Simulation summary

Compound, Case, Theory, Remark, Ag 3d5/2 core-level binding energy relative to E_F (calibrated against one experimental peak) [eV], Silver 3d5/2 core-electron binding energy shift (ΔCEBE) from the same level in the substrate [eV]
bare Ag(111) surface, "surface Ag atom (bonded to H and 9 Ag; level with the adsorbate-free surface's top heavy atom; one of 4 alike) beside the adsorbed product of the step H2 → H* + H* (H2 dissociates at a bond to H), coverage 0.87 per nm²", PBEsol ΔSCF on r²SCAN+rVV10 geometries, the product may have lower forms, 368.29, -0.03